| crystal | space group | functional | remark | result |
|---|---|---|---|---|
| zinc-blende MgSe | F-43m | r²SCAN | - | G<sub>Hill</sub> 18.04 GPa; Hill Young's modulus E<sub>H</sub> 48.35 GPa; elastic tensor component C<sub>11</sub> 63.97 GPa; elastic tensor component C<sub>12</sub> 43.71 GPa; elastic tensor component C<sub>44</sub> 26.54 GPa |
| BaCaW<sub>2</sub>S<sub>8</sub> | I-4, tetragonal | SevenNet-0+D3(BJ) (machine-learned potential) | - | G<sub>Hill</sub> 5.46 GPa; Hill Young's modulus E<sub>H</sub> 15.67 GPa; highest zone-center phonon frequency of the computed cell 471.1 cm^-1; ν (Hill average) 0.434 |
| Lu2ZnC | P63/mmc | PET-OMat-S (machine-learned potential) | - | G<sub>Hill</sub> 32.95 GPa; Hill Young's modulus E<sub>H</sub> 85.46 GPa; elastic tensor component C<sub>11</sub> 146.4 GPa; elastic tensor component C<sub>12</sub> 48.53 GPa; elastic tensor component C<sub>13</sub> 43.28 GPa; elastic tensor component C<sub>33</sub> 88.09 GPa |
| Mg<sub>2</sub>PbSnS<sub>4</sub> | P2/m, monoclinic | MACE-MPA-0 (machine-learned potential) | - | G<sub>Hill</sub> 31.29 GPa; Hill Young's modulus E<sub>H</sub> 80.31 GPa; ν (Hill average) 0.283; longitudinal sound velocity v<sub>l</sub> (polycrystalline) 4.667 km s⁻¹; transverse sound velocity v<sub>t</sub> of the polycrystalline aggregate 2.566 km s⁻¹; Debye temperature derived from elastic moduli 304.1 K |
| InSbO<sub>3</sub> | Pna2<sub>1</sub>, orthorhombic | SevenNet-l3i5 (machine-learned potential) | - | G<sub>Hill</sub> 18.59 GPa; Hill Young's modulus E<sub>H</sub> 44.86 GPa; highest zone-center phonon frequency of the computed cell 663.5 cm^-1; ν (Hill average) 0.207; longitudinal sound velocity v<sub>l</sub> (polycrystalline) 3.155 km s⁻¹; transverse sound velocity v<sub>t</sub> of the polycrystalline aggregate 1.918 km s⁻¹ |
| Sc<sub>2</sub>Fe<sub>3</sub>Ir | R-3m, rhombohedral | r²SCAN | doubtful | G<sub>Hill</sub> 78.85 GPa; Hill Young's modulus E<sub>H</sub> 200.0 GPa; elastic tensor component C<sub>11</sub> 238.2 GPa; elastic tensor component C<sub>12</sub> 89.44 GPa; elastic tensor component C<sub>13</sub> 89.59 GPa; elastic tensor component C<sub>33</sub> 282.6 GPa |
| MoHf2CN2 | Imm2 | SevenNet-l3i5 (machine-learned potential) | - | G<sub>Hill</sub> 91.28 GPa; Hill Young's modulus E<sub>H</sub> 244.6 GPa; ν (Hill average) 0.340; longitudinal sound velocity v<sub>l</sub> (polycrystalline) 5.660 km s⁻¹; transverse sound velocity v<sub>t</sub> of the polycrystalline aggregate 2.788 km s⁻¹; Debye temperature derived from elastic moduli 411.5 K |
| Hf<sub>2</sub>Co<sub>3</sub>Al | Cmmm, orthorhombic | PET-OMat-S (machine-learned potential) | - | G<sub>Hill</sub> 68.44 GPa; Hill Young's modulus E<sub>H</sub> 178.3 GPa; ν (Hill average) 0.303; longitudinal sound velocity v<sub>l</sub> (polycrystalline) 4.753 km s⁻¹; transverse sound velocity v<sub>t</sub> of the polycrystalline aggregate 2.528 km s⁻¹; Debye temperature derived from elastic moduli 344.9 K |
| Hf<sub>4</sub>AuGeC<sub>2</sub> | P-6m2, hexagonal | GGA-PBEsol | - | G<sub>Hill</sub> 79.83 GPa; Hill Young's modulus E<sub>H</sub> 207.1 GPa; elastic tensor component C<sub>11</sub> 289.6 GPa; elastic tensor component C<sub>12</sub> 103.2 GPa; elastic tensor component C<sub>13</sub> 111.3 GPa; elastic tensor component C<sub>33</sub> 298.5 GPa |
| BaAu2Ga2 | I4/mmm | PET-OMat-S (machine-learned potential) | - | G<sub>Hill</sub> 15.88 GPa; Hill Young's modulus E<sub>H</sub> 43.52 GPa; elastic tensor component C<sub>11</sub> 85.94 GPa; elastic tensor component C<sub>12</sub> 44.22 GPa; elastic tensor component C<sub>13</sub> 42.77 GPa; elastic tensor component C<sub>33</sub> 72.97 GPa |
| Co<sub>2</sub>SbAsTe<sub>2</sub> | P2<sub>1</sub>, monoclinic | PET-MAD-S 1.6 (machine-learned potential) | - | G<sub>Hill</sub> 77.60 GPa; Hill Young's modulus E<sub>H</sub> 186.6 GPa; ν (Hill average) 0.202; longitudinal sound velocity v<sub>l</sub> (polycrystalline) 5.032 km s⁻¹; transverse sound velocity v<sub>t</sub> of the polycrystalline aggregate 3.074 km s⁻¹; Debye temperature derived from elastic moduli 377.4 K |
| BaCaP2As2 | P-1 | MACE-MPA-0 (machine-learned potential) | - | G<sub>Hill</sub> 17.60 GPa; Hill Young's modulus E<sub>H</sub> 46.26 GPa; highest zone-center phonon frequency of the computed cell 310.4 cm^-1; formation energy referenced to the P21/m phases of BaPAs and CaPAs 39.29 meV atom⁻¹; ν (Hill average) 0.314; longitudinal sound velocity v<sub>l</sub> (polycrystalline) 3.924 km s⁻¹ |
| CdB2GeO6 | R-3 | r²SCAN | - | G<sub>Hill</sub> 76.99 GPa; Hill Young's modulus E<sub>H</sub> 200.2 GPa; elastic tensor component C<sub>11</sub> 375.2 GPa; elastic tensor component C<sub>12</sub> 130.7 GPa; elastic tensor component C<sub>13</sub> 102.1 GPa |
| MgTi<sub>2</sub>Au<sub>3</sub> | P4/mmm, tetragonal | EAM (force field) | doubtful: it relaxed to a cell whose proportions differ from the given one's by over 8% | G<sub>Hill</sub> 24.51 GPa; Hill Young's modulus E<sub>H</sub> 67.91 GPa; elastic tensor component C<sub>11</sub> 146.2 GPa; elastic tensor component C<sub>12</sub> 58.84 GPa; elastic tensor component C<sub>13</sub> 89.53 GPa; elastic tensor component C<sub>33</sub> 123.4 GPa |
| HfW<sub>4</sub>VN<sub>6</sub> | P3m1, trigonal | PET-OMat-S (machine-learned potential) | not the ground state | G<sub>Hill</sub> 70.82 GPa; Hill Young's modulus E<sub>H</sub> 197.8 GPa; elastic tensor component C<sub>11</sub> 429.1 GPa; elastic tensor component C<sub>12</sub> 203.0 GPa; elastic tensor component C<sub>13</sub> 309.4 GPa; elastic tensor component C<sub>33</sub> 390.1 GPa |
| Mn<sub>2</sub>Pt<sub>3</sub> | I4/mmm, tetragonal | PET-OMat-S (machine-learned potential) | not the ground state | G<sub>Hill</sub> 66.45 GPa; Hill Young's modulus E<sub>H</sub> 175.1 GPa; elastic tensor component C<sub>11</sub> 269.3 GPa; elastic tensor component C<sub>12</sub> 87.69 GPa; elastic tensor component C<sub>13</sub> 127.7 GPa; elastic tensor component C<sub>33</sub> 215.1 GPa |